Computed values

The 193Ir nuclear gamma resonance (NGR) spectrum of orthorhombic Zr3NiIr2ZnGa2 [Amm2] was studied in r2SCAN meta-GGA, where its isomeric shift of iridium referred to Ir metal equals 1.76 mm/s. tetragonal Sr2Au4InAl3 [P-4m2] was studied in r2SCAN meta-GGA, where its strontium 4d density of states at the Fermi energy per eV per strontium atom equals 0.55, its gold 5d density of states at the Fermi energy per eV per gold atom equals 0.089, its indium 5s density of states at the Fermi energy per eV per indium atom equals 0.040, its indium 5p density of states at the Fermi energy per eV per indium atom equals 0.50 and its aluminum 3p density of states at the Fermi energy per eV per aluminum atom equals 0.55.